Simulation summary

Hf₃Zr₃GaBi₂ (P6̄2m, #189) | LDA | density of states within about 0.4 eV of the Fermi level 0.458 states/eV per atom
Mg₂LaZn₃ (P6/mmm, #191), Cd_{Mg} center, 1 in 12 | r²SCAN+SOC | density of states within about 0.4 eV of the Fermi level 0.401 states/eV per atom
hexagonal Ti₅Si₃ | r²SCAN+rVV10 | density of states within about 0.4 eV of the Fermi level 0.635 states/eV per atom
TiRuSi (Pnma, #62), Ge_{Si} center, 1 in 8 | optB88-vdW | density of states within about 0.4 eV of the Fermi level 0.568 states/eV per atom
Mg4PtSi2 (R-3m) | r²SCAN+SOC | density of states within about 0.4 eV of the Fermi level 0.334 states/eV per atom
Sr₂Au₃Sn₄Ge (C222, #21) | PBEsol | density of states within about 0.4 eV of the Fermi level 0.340 states/eV per atom
IrRh₄Al₅ (P4/mmm, #123), neutral V_{Al} center (site 3 of 3), 40-atom cell | PBEsol | density of states within about 0.4 eV of the Fermi level 0.204 states/eV per atom
MgZrAuAg (F4̄3m, #216) | LDA | density of states within about 0.4 eV of the Fermi level 0.492 states/eV per atom